ordered Rb0.5K0.5AgTe(11-20) surface (space group P-3m1, #164), 11.8 Å thick film / HSE12s / ionization potential: 4.83 eV
nickel trialuminide (NiAl3) (space group Pmmm, #47), Zn(Al) (next to 10 Al and 2 Ni), 1 of 24 replaced / optB88-vdW / density of states within about 0.4 eV of the Fermi level: 0.378 states/eV per atom
TaNb2(001) surface (space group I4/mmm, #139), 19.7 Å thick film / r²SCAN+SOC / density of states within about 0.2 eV of the Fermi level: 1.185 states/eV per atom
Ba2AuAg3Sn4 (space group P-4m2, #115), Pd(Au), 1 of 4 replaced / r²SCAN+SOC (remark: doubtful: it includes the strain energy of another functional's geometry) / substitution energy: -0.25 eV
In2Al3Sb5 (space group I-4m2), (100) surface, 4.5 Å film / r2SCAN meta-GGA / surface energy: 0.47 J/m2
SrYSb (space group I4/mmm, #139) / HSE06 hybrid DFT (remark: doubtful: it includes the strain energy of another functional's geometry) / formation energy: -0.96 eV/atom
ordered Hf1.5Zr0.5CSn (space group P3m1, #156), neutral V(C) (next to 6 Hf), 32-site supercell, all Δμ = 0 relative to the elemental phases / r²SCAN+SOC / formation energy: 3.53 eV
VMnRuZn (space group F-43m), Al substituting for Zn, 1 in 8 / BEEF-vdW (remark: doubtful: it includes the strain energy of another functional's geometry) / substitution energy: -1.18 eV
Ti2FeRh5B2 (space group P4/mbm, #127), neutral V(Rh) (4-fold site), 40-atom host supercell / r2SCAN meta-GGA / mean outward shift of the defect site's first shell of neighbours: -0.090 Å / largest shift of a host atom: 0.152 Å
Sc3ZnO (space group P63/m) / DFT (PBEsol) / density of states within about 0.4 eV of the Fermi level: 0.829 states/eV per atom
Fe5CoNi4 (space group P4/m, #83) / r²SCAN+rVV10 / density of states within about 0.2 eV of the Fermi level: 0.739 states/eV per atom / spin polarisation near the Fermi level: -65.50 % / largest spin moment on one atom: 3.001 μB
Fe2Ge3 (space group P-4c2, #116), Si(Ge) (5-fold site), 1 of 24 replaced / r²SCAN+rVV10 (remark: doubtful: it includes the strain energy of another functional's geometry) / substitution energy: -0.44 eV